Simulation summary

[rev-vdW-DF2] RuCl2(CO)3 adsorbed on Ru(0001) with an Zn precoverage of 15.7 nm⁻², surface cell area 1.59 nm² (remark: this method missed its lab check on clean surfaces; it may split as it lands): adsorption energy ΔE_ads (exothermic negative) = -2.20 eV
[RPBE//rev-vdW-DF2] Ni(Me-amd)2 adsorbed on Al/Ni-terminated NiAl(110) precovered with 5.5 C2H5 per nm², 1.64 nm² cell, Me-amd: N,N'-dimethylacetamidinate (remark: the same calculation in rev-vdW-DF2 missed its lab check on clean surfaces; the layer rearranges into a lower form than its reference): adsorption energy ΔE_ads (exothermic negative) = 0.45 eV
[optB88-vdW//rev-vdW-DF2] HCOOH on N(CH3)2-precovered Mo(110) (4.5 N(CH3)2/nm²), surface cell area 1.12 nm² (remark: the same calculation in rev-vdW-DF2 missed its lab check on clean surfaces; the layer rearranges into a higher form than its reference, and a lower one may exist): adsorption energy ΔE_ads (exothermic negative) = -1.07 eV, E_ads − E_ads(clean surface), positive if weaker = 0.65 eV
[RPBE//rev-vdW-DF2] HCOOH adsorbed on Ir(211) precovered with 9.1 CO per nm², 1.09 nm² cell (remark: the same calculation in rev-vdW-DF2 missed its lab check on clean surfaces): adsorption energy ΔE_ads (exothermic negative) = 0.51 eV, E_ads − E_ads(clean surface), positive if weaker = 0.99 eV
[r2SCAN+rVV10//rev-vdW-DF2] CH3CH2OH on the Rh(111) surface at a hexafluoroacetylacetonate precoverage of 1.3 nm⁻², 1.57 nm² cell, hfac: hexafluoroacetylacetonate (remark: the same calculation in rev-vdW-DF2 missed its lab check on clean surfaces; the slab's lower magnetic state isn't used): adsorption energy ΔE_ads (exothermic negative) = -1.44 eV